DFT results

* aqueous cleavage of the Ge-Ge bond of GeH3-GeH3 (a cluster model of germanium) by F⁻, extra explicit H2O: 3, etchant: 1 mol/L, pathway: direct, no adduct: ωB97M-V/SMD//B3LYP-D4 (remark: this method missed its lab check; no saddle was found, so a constrained structure stands in for it) G(TS1) − G(separated reactants) for Ge-F formation and Ge-Ge cleavage at 25 °C 134.3 kJ mol⁻¹, Gibbs free energy change ΔG on going from the separated reactants to the second TS (Ge–O bond formation) at 25 °C 136.6 kJ mol⁻¹
* the aqueous oxidation of the Si-Si bond of SiF2-Si on an edge of a ten-atom cage cut from silicon and capped with H, as on a (100) face (a cluster model of silicon) by H2O2, 3 further explicit waters, etchant at 1 mol/L, multistep oxidation: PBE0-D3(BJ)/SMD//B3LYP-D4 (remark: this method missed its lab check; in ωB97M-V/SMD it lies below a neighboring minimum, so is no barrier from that side) G(TS1) − G(separated reactants) for Si–O bond formation with H transfer at 25 °C 38.1 kJ mol⁻¹
* aqueous hydrolysis of the silicon–nitrogen bond by H2O in silicon nitride modeled as the Si(OH)3-NHSiF3 cluster, pure water, 3 explicit water molecules added, via the associative pathway: ωB97M-V/C-PCM//B3LYP-D4 (remark: this method missed its lab check; in ωB97M-V/SMD it lies below a neighboring minimum, so is no barrier from that side) G_rel of the 1st TS (Si–O formation with 2-fold H transfer, 25 °C, separated reactants as reference) 88.2 kJ mol⁻¹
* aqueous cleavage of the Ge-S bond of Ge(OH)3-SGeH3 (a cluster model of sulfur-passivated germanium) by HF with H3O⁺, associative mechanism, 3 additional explicit waters, preformed etchant complex at 1 mol/L: LC-ωPBE-D3(BJ)/SMD//B3LYP-D4 (remark: this method missed its lab check; in ωB97M-V/SMD it lies below a neighboring minimum, so is no barrier from that side) G(TS1) − G(separated reactants) for Ge–F bond formation with H transfer at 25 °C 50.0 kJ mol⁻¹, Gibbs free energy of TS3 (Ge-S bond cleavage) relative to the separated reactants at 25 °C 54.9 kJ mol⁻¹